{"compound": "NbLuO3", "space_group": "Amm2", "method": "r²SCAN with independent particles and HSE06's gap, at long wavelengths", "static birefringence Δn (IPA)": 0.670, "long-wavelength refractive index (IPA)": 2.59}
{"compound": "SnGa2Se3", "space_group": "P3m1", "method": "r²SCAN+rVV10 with independent particles and HSE06's gap, at long wavelengths", "static birefringence Δn (IPA)": 0.095, "long-wavelength refractive index (IPA)": 2.77}
{"compound": "Cu4Ge2HI4Cl", "space_group": "P-3m1", "method": "r²SCAN with independent particles and HSE06's gap, at long wavelengths", "static birefringence Δn (IPA)": 0.182, "long-wavelength refractive index (IPA)": 2.49}
{"compound": "MoFeO3", "space_group": "R32", "method": "r²SCAN+U with independent particles and r²SCAN+U's gap, at long wavelengths", "static birefringence Δn (IPA)": 0.085, "long-wavelength refractive index (IPA)": 2.59}
{"compound": "Na2Cu2SeS", "space_group": "Pmmn", "method": "r²SCAN+rVV10 with independent particles and HSE06's gap, at long wavelengths", "static birefringence Δn (IPA)": 0.497, "long-wavelength refractive index (IPA)": 2.49}
{"compound": "WTiLiO4", "space_group": "P4_122", "method": "r²SCAN+U with independent particles and r²SCAN+U's gap, at long wavelengths", "static birefringence Δn (IPA)": 0.028, "long-wavelength refractive index (IPA)": 2.43}
{"compound": "MgLi2Si4Se2S2", "space_group": "P-3m1", "method": "r²SCAN+rVV10 with independent particles and HSE06's gap, at long wavelengths", "static birefringence Δn (IPA)": 0.092, "long-wavelength refractive index (IPA)": 2.63}
{"compound": "TiLa3O6", "space_group": "Cmc2_1", "method": "r²SCAN+U with independent particles and r²SCAN+U's gap, at long wavelengths", "static birefringence Δn (IPA)": 0.075, "long-wavelength refractive index (IPA)": 2.16}
{"compound": "ZrKRbTe3", "space_group": "C2/m", "method": "r²SCAN+rVV10 with independent particles and HSE06's gap, at long wavelengths", "static birefringence Δn (IPA)": 0.209, "long-wavelength refractive index (IPA)": 2.69}
{"compound": "OsFeO4", "space_group": "I4_1md", "method": "r²SCAN+U with independent particles and r²SCAN+U's gap, at long wavelengths", "static birefringence Δn (IPA)": 0.253, "long-wavelength refractive index (IPA)": 3.50}
{"compound": "In2GaAsS3", "space_group": "P3m1", "method": "r²SCAN with independent particles and HSE06's gap, at long wavelengths", "static birefringence Δn (IPA)": 0.101, "long-wavelength refractive index (IPA)": 2.74}
{"compound": "Ga5As5H5I2BrCl2", "space_group": "P3m1", "method": "r²SCAN with independent particles and HSE06's gap, at long wavelengths", "static birefringence Δn (IPA)": 0.262, "long-wavelength refractive index (IPA)": 2.41}
{"compound": "lithium vanadium disulfide", "space_group": "P6_3/mmc", "method": "r²SCAN+rVV10 with independent particles and HSE06's gap, at long wavelengths", "static birefringence Δn (IPA)": 0.985, "long-wavelength refractive index (IPA)": 3.25}
{"compound": "wulfenite (PbMoO4)", "space_group": "I41/a", "method": "r²SCAN with independent particles and HSE06's gap, at long wavelengths", "static birefringence Δn (IPA)": 0.081, "long-wavelength refractive index (IPA)": 2.27, "experiment": "size of the birefringence = 0.121 (wulfenite, at 589 nm), refractive index = 2.3"}
{"compound": "CuBa2O3", "space_group": "Cmcm", "method": "r²SCAN+U with independent particles and r²SCAN+U's gap, at long wavelengths", "static birefringence Δn (IPA)": 0.634, "long-wavelength refractive index (IPA)": 2.44}
{"compound": "Ga4As4H4ICl3", "space_group": "Pm", "method": "r²SCAN+rVV10 with independent particles and HSE06's gap, at long wavelengths", "static birefringence Δn (IPA)": 0.304, "long-wavelength refractive index (IPA)": 2.35}
{"compound": "TiBeLa3S7", "space_group": "P6_3", "method": "r²SCAN with independent particles and HSE06's gap, at long wavelengths", "static birefringence Δn (IPA)": 0.487, "long-wavelength refractive index (IPA)": 2.66}
{"compound": "CuLu2O4", "space_group": "I4/mmm", "method": "r²SCAN+U with independent particles and r²SCAN+U's gap, at long wavelengths", "static birefringence Δn (IPA)": 0.431, "long-wavelength refractive index (IPA)": 2.36}
{"compound": "cesium auride", "space_group": "Fm-3m", "method": "r²SCAN with independent particles and HSE06's gap, at long wavelengths", "static birefringence Δn (IPA)": 0.000, "long-wavelength refractive index (IPA)": 2.09}
{"compound": "MgK2Te2", "space_group": "Ibam", "method": "r²SCAN+rVV10 with independent particles and HSE06's gap, at long wavelengths", "static birefringence Δn (IPA)": 0.038, "long-wavelength refractive index (IPA)": 2.08}
{"compound": "GaInO2", "space_group": "I4/mcm", "method": "r²SCAN with independent particles and HSE06's gap, at long wavelengths", "static birefringence Δn (IPA)": 0.806, "long-wavelength refractive index (IPA)": 2.56}
{"compound": "W7Te6S8", "space_group": "P-6", "method": "r²SCAN with independent particles and HSE06's gap, at long wavelengths", "static birefringence Δn (IPA)": 0.689, "long-wavelength refractive index (IPA)": 3.57}
{"compound": "Nb4BaLi2O8", "space_group": "P2_1/m", "method": "r²SCAN+rVV10 with independent particles and HSE06's gap, at long wavelengths", "static birefringence Δn (IPA)": 0.775, "long-wavelength refractive index (IPA)": 2.77}
{"compound": "CuNb2HSe2S2", "space_group": "Pmma", "method": "r²SCAN with independent particles and HSE06's gap, at long wavelengths", "static birefringence Δn (IPA)": 0.322, "long-wavelength refractive index (IPA)": 3.48}
{"compound": "NbMg2LaN4", "space_group": "I-42m", "method": "r²SCAN with independent particles and HSE06's gap, at long wavelengths", "static birefringence Δn (IPA)": 0.054, "long-wavelength refractive index (IPA)": 2.49}
{"compound": "UAgS3", "space_group": "C2/m", "method": "r²SCAN with independent particles and HSE06's gap, at long wavelengths", "static birefringence Δn (IPA)": 0.694, "long-wavelength refractive index (IPA)": 2.91}
{"compound": "Mo2Hg2O7", "space_group": "P-1", "method": "r²SCAN with independent particles and HSE06's gap, at long wavelengths", "static birefringence Δn (IPA)": 0.421, "long-wavelength refractive index (IPA)": 2.39}
{"compound": "Sn2TiHfO6", "space_group": "R3", "method": "r²SCAN with independent particles and HSE06's gap, at long wavelengths", "static birefringence Δn (IPA)": 0.097, "long-wavelength refractive index (IPA)": 2.03}
{"compound": "Zn7Al2Br4O14H14Cl2F4", "space_group": "P-1", "method": "r²SCAN+rVV10 with independent particles and HSE06's gap, at long wavelengths", "static birefringence Δn (IPA)": 0.657, "long-wavelength refractive index (IPA)": 1.85}
{"compound": "ThBa10Te24", "space_group": "P422", "method": "r²SCAN+rVV10 with independent particles and HSE06's gap, at long wavelengths", "static birefringence Δn (IPA)": 0.694, "long-wavelength refractive index (IPA)": 2.93}
{"compound": "NbTaHg2O6", "space_group": "P3", "method": "r²SCAN with independent particles and HSE06's gap, at long wavelengths", "static birefringence Δn (IPA)": 0.184, "long-wavelength refractive index (IPA)": 2.12}
{"compound": "In4Li2Se4S", "space_group": "P-3m1", "method": "r²SCAN with independent particles and HSE06's gap, at long wavelengths", "static birefringence Δn (IPA)": 0.208, "long-wavelength refractive index (IPA)": 2.64}